DFT results

Task: estimate the DFT (LDA) result for MgCdSi2As2P2 in P-4 (2 + 2 superlattice).
Answer: hole mass (harmonic mean over directions) 0.270 m_e

Q: What does SevenNet-l3i5 (machine-learned potential) give for Sr2TiSnO6 in P4/mmm?
A: The volume is 13 Å³ per atom.